DFT results

Calculations on a Zn interstitial in ordered Hf0.5Zr0.5O2 [P21] (an ordered alloy) with DD-RSH-CAM (remark: this charge state isn't settled) yield a distance between Zn and its nearest neighbor O in the +2 charge state of 1.90 angstrom, a distance between Zn and its nearest neighbor O in the 0 charge state of 1.99 angstrom, a distance between Zn and its nearest neighbor O in the -1 charge state of 1.99 angstrom and a distance between Zn and its nearest neighbor O in the -2 charge state of 1.99 angstrom. Calculations on Zn incorporated on the La sublattice in A-type La2O3 with HSE06 yield a distance between Zn and its nearest neighbor O in the +1 charge state of 1.97 angstrom, a magnitude of the Zn displacement from its lattice site for defect charge +1 of 0.53 angstrom, a distance between Zn and its nearest neighbor O in the -1 charge state of 1.99 angstrom, a magnitude of the Zn displacement from its lattice site for defect charge -1 of 0.72 angstrom, a distance between Zn and its nearest neighbor O in the -3 charge state of 2.62 angstrom and a magnitude of the Zn displacement from its lattice site for defect charge -3 of 0.39 angstrom. Calculations on Zn incorporated on the Ge sublattice in α-quartz GeO2 [P3121] with HSE06 (remark: this charge state isn't settled) yield a distance between Zn and its nearest neighbor O in the -2 charge state of 1.92 angstrom and a magnitude of the Zn displacement from its lattice site for defect charge -2 of 0.14 angstrom. With DD-RSH-CAM, we obtain for Zn incorporated on the Zr sublattice in O2Zr [P42/nmc] (remark: this charge state isn't settled) a distance between Zn and its nearest neighbor O in the +4 charge state of 1.92 angstrom, a magnitude of the Zn displacement from its lattice site for defect charge +4 of 0.74 angstrom, a distance between Zn and its nearest neighbor O in the +1 charge state of 1.95 angstrom, a magnitude of the Zn displacement from its lattice site for defect charge +1 of 0.33 angstrom, a distance between Zn and its nearest neighbor O in the 0 charge state of 1.96 angstrom and a magnitude of the Zn displacement from its lattice site for defect charge 0 of 0.34 angstrom.